[r2SCAN ΔSCF] InGaZnO4 (amorphous, quench rate = 270 K/ps), O atom (of a hydroxyl; neighbours Ga at 1.92 Å (which has 5 O), Zn at 2.01 Å (4 O), In at 2.50 Å (5 O); H at 0.971 Å; 0.97 Å from the defect) at interstitial H (charge -1; as a hydroxyl; nearest metals Zn at 2.4 Å, Ga at 2.4 Å, Ga at 2.5 Å, In at 2.7 Å and Zn at 2.7 Å) (remark: a learned potential made the glass; the structure isn't a minimum in HSE06; it may ionize in a larger cell; metals trap two of the electrons, and in HSE06 such forms are almost never as stable as charge +1; without the cell's charged background, about 0.2 eV higher per unit of positive charge): O 1s XPS binding energy shift vs. the mean over O atoms in the defect-free film = 1.54 eV